DFT results

Calculations on the (100) facet of CaCl4CsRb [I4mm] (13.3 Å thick layer) with HSE yield an electron affinity (EA) of 1.15 eV.
With MS-PBEl, we obtain for a neutral interstitial B atom in Hf3InZr3 [P63/m] (28-atom supercell, referenced to the pure elements) (remark: doubtful: it includes the strain energy of another functional's geometry) a formation energy of -0.83 eV.
Calculations on a W dopant on a Ta site in NbRu6Ta2Ti3 [P-3m1] (1 out of 8) with r²SCAN yield an average DOS within approximately ±0.4 eV of the Fermi level of 1.023 states/eV per atom.
With GGA-PBEsol, we obtain for Au5Ta [Amm2] an average DOS within approximately ±0.4 eV of the Fermi level of 0.497 states/eV per atom.
With optB86b-vdW, we obtain for a Ta dopant on an Al site (site 2 of 2) in D022 Al3V (1 out of 27) an average DOS within approximately ±0.4 eV of the Fermi level of 0.423 states/eV per atom.
With HSE, we obtain for the (10-10) facet of CoIn [P6/mmm] (10.4 Å thick layer) a magnetic moment of 0.87 μB/atom.
Calculations on a 2D form of ordered W0.5Mo0.5SSe [Pmc21] (1 ML) with vdW-DF3-opt2 (remark: doubtful: it includes the strain energy of another functional's geometry) yield a heat of formation of -0.77 eV atom⁻¹.
Calculations on a Ge dopant on an Al site in AlInMgSe4 [I-4] (1 out of 8) with HSE (remark: doubtful: it includes the strain energy of another functional's geometry) yield a substitution energy of 2.86 eV.
Calculations on an In dopant on a Zn site (site 1 of 5) in HgS3Te3Zn5 [P3m1] (1 out of 15) with Hartree-Fock yield a M_tot per cell of 1 μ_B and a largest single-site spin moment (m_max) of 0.446 μ_B.
Calculations on AlMo2Ti [F-43m] with GGA-PBEsol yield a heat of formation of -0.19 eV atom⁻¹.
Calculations on a neutral vacancy on the Zn sublattice (site 2 of 2) in Au6CaZn6 [C2/m] (26-atom supercell, referenced to the pure elements) with LDA (remark: doubtful: it includes the strain energy of another functional's geometry) yield a formation energy of 1.89 eV.
Calculations on In4P3As [P3m1] with PBEsol+D3(BJ) (remark: doubtful: the gap is so narrow that the bands may be inverted) yield a harmonic mean of the directional hole effective masses of 0.069 m_0.